Computed values

formula	system	method	remark	result
bare W(110) slab	reaction AlMe2(OiPr) → AlC4H10O* + CH3* (AlMe2(OiPr) = isopropoxodimethylaluminium) at a full inhibitor layer of butanethiol (bound by BuSH → C4H9S* + ½ H2; 6.1 per nm²), less one molecule per cell,, slab cell with a surface area of 1.48 nm²	r2SCAN+rVV10	the inhibitors move aside, over an unknown barrier; the reference layer relaxed to a lower form	reacting Al-C distance at the transition state 2.81 Å; reacting Al-W distance at the transition state 2.79 Å; reacting C-W distance at the transition state 2.33 Å
amorphous SiO2 with 4.1 OH/nm²	reaction O-H* + Ir(acac)3 → O-Ir(acac)2* + Hacac (Ir(acac)3 = tris(acetylacetonato)iridium) at a full inhibitor layer of (dimethylamino)trimethylsilane (bound by SiMe3(NMe2) + H* → SiC3H9* + C2H7N; 2.8 per nm²), less one molecule per cell,, A = 1.45 nm², P = 10 Pa	transition-state theory on rev-vdW-DF2//r2SCAN+rVV10	not checked against measurements; from a constrained structure, not a true saddle; one patch of a glass that a learned potential made; the slab has a lower form; the top may be a constrained point on the way into the layer; with estimated vibrations	log10 of the net rate per site in s⁻¹, ignoring competing reactions (150 °C) -17.1; log10 of the net rate per site in s⁻¹, ignoring competing reactions (250 °C) -14.7; log10 of the net rate per site in s⁻¹, ignoring competing reactions (350 °C) -13.1
pristine TiN(100)	reaction Mn(iPr-amd)2 → Mn(iPr-amd)* + iPr-amd* (Mn(iPr-amd)2 = bis(N,N'-diisopropylacetamidinato)manganese), slab cell with a surface area of 1.78 nm²	optB88-vdW//r2SCAN+rVV10	r2SCAN+rVV10 missed its lab check on barriers; from a constrained structure, not a true saddle	activation barrier (from the adsorbed state) 0.89 eV; transition-state energy (relative to the separated reactants) -1.67 eV
bare amorphous HfO2	bis(cyclopentadienyl)ruthenium adsorbed, 1.19 nm² cell	transition-state theory on ωB97M-V//r2SCAN+rVV10	not checked against measurements; one patch of a glass that a learned potential made	Arrhenius activation energy of molecular desorption (250 °C) 1.13 eV; log10 of the rate constant of molecular desorption in s⁻¹ (150 °C) 3.2; log10 of the rate constant of molecular desorption in s⁻¹ (250 °C) 5.8; log10 of the rate constant of molecular desorption in s⁻¹ (350 °C) 7.6; log10 of the rate constant of molecular desorption in s⁻¹ (450 °C) 8.8
bare Cu(111)	reaction Ru(tmm)(CO)3 → C7H5O3Ru* + H* (by C-H scission; Ru(tmm)(CO)3 = tricarbonyl(trimethylenemethane)ruthenium), 0.88 nm² cell	r2SCAN+rVV10	this method missed its lab check on barriers; a lower, reacted state exists	activation barrier (from the adsorbed state) 0.69 eV
ruthenium (0001) with 100% of its fcc hollows filled by adsorbed H	reaction Hf(NEtMe)4 → C12H31HfN4* + H* (by C-H scission; Hf(NEtMe)4 = tetrakis(ethylmethylamido)hafnium), slab cell with a surface area of 1.01 nm²	rev-vdW-DF2//r2SCAN+rVV10	r2SCAN+rVV10 missed its lab check on barriers; crowded by its periodic images	activation barrier (from the adsorbed state) 1.10 eV; transition-state energy (relative to the separated reactants) 0.04 eV
hydroxylated monoclinic ZrO2(-111), with 4.5 bridging OH per nm², carrying the product of O-H* + MoCp2H2 → O-MoH2(C5H5)* + CpH	reaction MoH2(C5H5)* + H2 → MoH3* + CpH, A = 1.33 nm², P = 10 Pa	transition-state theory on HSE06-D3(BJ)//r2SCAN+rVV10	not checked against measurements; its electronic state is in doubt	Arrhenius activation energy of desorption of the gaseous product (250 °C) 1.45 eV; log10 of the rate constant of desorption of the gaseous product in s⁻¹ (250 °C) 4.1